Simulation summary

RhIr3Mn4Si4 (#6); PBE; density of states within about 0.4 eV of the Fermi level 0.510 states/eV per atom; spin polarisation near the Fermi level -17.61 %; largest spin moment on one atom 3.386 μB
ordered LiTa0.5Nb0.5O3 (#5), uniaxial [001] strain of +1%, laterally clamped; SevenNet-l3i5 (machine-learned potential); energy relative to the unstrained cell 0.376 meV/atom; uniaxial stress, positive in tension 0.934 GPa
Ge2BiSbS5 (#8), [001] axis strained uniaxially by -1%; PBEsol; volume 22.9 Å³ per atom
SnHf2O6 (#164); SevenNet-0+D3(BJ) (machine-learned potential); volume 11.0 Å³ per atom